Within HSE06, sulfur substituting for phosphorus (next to 2 Ga and 2 In) in GaInPAs (space group Pmm2, orthorhombic) (1 out of 8) is found to have a theoretical widest DOS gap near the Fermi level E$_F$ of 0.893 eV and a theoretical electronic gap between occupied and empty levels of 0.000 eV.
Within SG4, a neutral niobium interstitial in Nb$_2$ZrSnS$_8$ (space group P2/m, monoclinic) (24-atom supercell, elemental reference states) (remark: doubtful: it includes the strain energy of another functional's geometry) is found to have an E$_f$ of -1.85 eV.
The (010) surface plane of AlGa$_2$Mg$_3$ (space group Ibam, orthorhombic) (21.3 Å thick film) was studied in r2SCAN, where its theoretical electronic band gap equals 0.00 eV.
Within HSE06, selenium substituting for bromine in IrLiCs$_2$Br$_6$ (space group P-3m1, trigonal) (1 out of 18) is found to have a lattice constant a of 7.677 Å, a length of lattice vector c of 6.537 Å, an average distance from the dopant site to its 2 nearest neighbors of 2.524 Å and a ΔV/V (per-atom volumes) of 0.225 %.